DFT results

[PBEsol+U] corundum-type Ti2O3 in R-3c: density of states within about 0.4 eV of the Fermi level = 0.456 states/eV per atom
[GGA-PBEsol] Zn8S4Se3Te in P3m1, P atom occupying a S lattice site (site 3 of 4), 1 of 12 replaced (remark: doubtful): net spin moment of the cell = 0.496 μB, largest spin moment on one atom = 0.067 μB
[DFT-LDA] MoAl, (100)-oriented film, about 8 Å thick, with platinum in place of the outermost aluminum: work function = 4.43 eV
[r²SCAN] Hf4AuZn3 in Pmm2, neutral native Au interstitial, 32-atom simulation cell: density of states within about 0.4 eV of the Fermi level = 0.678 states/eV per atom
[GGA-PBEsol] LaYAuSi3 in Fmmm, neutral Y vacancy, 24-atom simulation cell: density of states within about 0.4 eV of the Fermi level = 0.374 states/eV per atom
[GGA-PBEsol] TiWMoAl9 in Fmm2, Zn atom occupying an Al lattice site (next to 8 Al, 1 Mo, 1 Ti and 2 W), 1 of 27 replaced: substitution energy = -0.08 eV
[MS-PBEl] Zr2TaGe2 in P4/mbm, (100) surface, 10.4 Å film (remark: doubtful: it includes the strain energy of another functional's geometry): surface energy = 2.40 J/m2
[WC] Ti2VGe6 in C222: density of states within about 0.2 eV of the Fermi level = 0.396 states/eV per atom
[r²SCAN] LiH2N, Ni substituting for Li in a sheet, 25% Ni (remark: doubtful: the cell isn't fully relaxed): electron affinity = 3.25 eV
[HISS] (0001) Co surface in P6/mmm, slab thickness = 10.4 Å (remark: doubtful: the cells may be in different spin or electronic states, so their differences needn't come from the stated change): net moment = 1.92 μB/atom
[HSE] (11-20) Be2Zn3Se5 surface in R3m, slab thickness = 3.8 Å: mean distance to the nearest neighbour = 2.258 Å, distance between the film's outermost nuclei = 2.533 Å, shortest distance between two atoms = 2.127 Å
[HSE12s] (001) CoCu8 surface in I4/mmm, slab thickness = 3.6 Å (remark: doubtful: the k-mesh, or the interpolation on it, may be too coarse): work function = 4.41 eV
[PBEsol+DMFT] HfFeNiSi2 in I-4m2: largest lasting moment of a d shell in the paramagnet = 0.379 μB, largest instantaneous moment of a d shell = 1.668 μB, mass enhancement of the quasiparticles = 1.367
[HSE12s] RbSr2TaO5 in Immm, (010) surface, 12.5 Å film: calculated smallest direct gap = 3.234 eV
[HSE06+D3(BJ)] TaWS3Se in P1: density of states within about 0.4 eV of the Fermi level = 0.302 states/eV per atom
[HSE] LuF3 in Pm-3m, neutral Lu vacancy, 32-atom cell, Lu-rich: defect formation energy = 21.07 eV
[SOGGA] Al6P2As3Sb in P3m1, Sn atom occupying an As lattice site (site 3 of 3), 1 of 9 replaced: substitution energy = 1.95 eV
[GGA-PBEsol] (10-10) PdNi5 surface in P-62m, slab thickness = 11.3 Å: calculated band gap = 0.00 eV
[optPBE-vdW] (110) ScHfRhZn surface in P4mm, slab thickness = 4.6 Å: work function = 3.95 eV
[DFT-LDA] Pt2STe3 in C2/m, sheet, 2 layers: work function = 4.72 eV
[HSE] Mg4TeS3 in Cm: elastic Debye temperature = 298.0 K
[GGA-PBEsol] Ga5As4Sb in I-4m2, neutral Ga-on-As antisite (site 2 of 2), 30-atom simulation cell: calculated gap between filled and empty levels = 0.000 eV
[r²SCAN] antifluorite Mg2Ge in Fm-3m, Re atom occupying a Mg lattice site, 1 of 16 replaced: substitution energy = 3.67 eV
[GGA-PBEsol] TaSi3C4 in P3m1 (remark: doubtful: the average over energy may be far from the value at the Fermi level itself, and can even change the other way): density of states within about 0.4 eV of the Fermi level = 0.283 states/eV per atom